formula & symmetry & case & theory & result \\
\hline
K2LaO6I & Fm-3m & neutral I vacancy, 40-atom cell & r2SCAN+rVV10 & total magnetization of the cell 0.999 μ_B; largest local spin magnetic moment μ_spin 0.062 μ_B \\
Sn2S3Te & P1 & As substituting for Te (site 1 of 2), 1 in 4 & LDA & DOS within ~0.4 eV of EF 0.174 states/eV per atom \\
ZrSe2I2 & - & point defect P_Se (site 1 of 2) in a sheet, 1 in 12 & WC & calculated HOMO-LUMO gap 0.304 eV \\
BaTlSb & P63mc & (10-10) surface, 12.6 Å film & r²SCAN & calculated smallest valence-to-conduction band gap at the same k-point 0.619 eV \\
Ag2CdSiSe4 & I-42m & Cu substituting for Cd, 1 in 4 & MACE-MPA-0+D3(BJ) (machine-learned potential) & substitution energy E_sub 0.98 eV \\
monoclinic Mg2PdAu8(001) slab & C2/m & 12.4 Å film & r2SCAN+rVV10 & work function φ 4.82 eV \\
rhombohedral Ba6Mg7 & R-3m & point defect Va_Mg⁰ (6-fold site), 26-atom cell & r²SCAN & DOS within ~0.4 eV of EF 1.052 states/eV per atom \\
tetragonal ZrPd4Zn5(110) slab & P4/mmm & 8.7 Å film & r2SCAN+SOC & work function φ 4.47 eV \\